Calculations on the recoil ejection of GaF2 from the surface of reconstructed amorphous InGaZnO₄ with OH, plus 6.9 HF per nm² (single 11.92 eV recoil event, entire GaF₂ fragment knocked perpendicularly away from the surface, initially held by 2 Ga–O bonds with its Ga atom 1.08 Å lower than the highest atom, lateral cell area 1.16 nm², 0 K) with r2SCAN molecular dynamics (remark: a learned potential made the glass) yield a z(151.3 fs) − z(0) for GaF₂ of 3.51 angstrom.